Crystal; Symmetry; Case; expt.; Functional; Remark; Result
SnPdZr; F-43m, No. 216; -; -; GGA-PBEsol; -; hole effective mass (harmonic mean over directions) 0.579 m0
ordered Cs0.25Li0.75F; Pm-3m, No. 221; -; -; GGA-PBEsol; doubtful; hole effective mass (harmonic mean over directions) 0.885 m0
alpha-dilithium oxide; -; biaxially strained by -1% in the (001) plane; -; DFT-LDA; doubtful; hole effective mass (harmonic mean over directions) 1.320 m0
luzonite-type In0.25Ga0.75P; -; -; -; WC; -; hole effective mass (harmonic mean over directions) 0.204 m0
CuAu-ordered In0.5Ga0.5P; P-4m2, No. 115; biaxially strained by -2% in the (001) plane; -; DFT-LDA; -; "hole effective mass (harmonic mean over directions) 0.167 m0; strain-induced change in total energy 6.753 meV atom⁻¹; average in-plane stress (tensile positive) -2.486 GPa"
cadmium metaphosphate; P-31m, No. 162; same cell size and shape as CdAs2O6; -; r²SCAN; doubtful; hole effective mass (harmonic mean over directions) 1.199 m0
luzonite-type Ga0.75Al0.25As; -; -; -; GLLB-SC; -; hole effective mass (harmonic mean over directions) 0.157 m0
NiTiSi; F-43m, No. 216; +2.4% uniaxial deformation along [001], cell otherwise fixed; -; GGA-PBEsol; -; "hole effective mass (harmonic mean over directions) 1.089 m0; strain-induced change in total energy 6.481 meV atom⁻¹; σ (uniaxial, tension positive) 6.375 GPa"
GaBPSb; P3m1, No. 156; -; -; GLLB-SC; -; hole effective mass (harmonic mean over directions) 0.240 m0
ZnBeS2; P-4m2, No. 115; -; -; r²SCAN; -; hole effective mass (harmonic mean over directions) 0.461 m0
indium monochloride; Fm-3m, No. 225; -; -; GGA-PBE; -; hole effective mass (harmonic mean over directions) 0.334 m0
zinc-blende ZnS; F-43m; -; hole mass 0.59 m_e (zincblende, 300 K); revPBE+D3(BJ); -; hole effective mass (harmonic mean over directions) 0.377 m0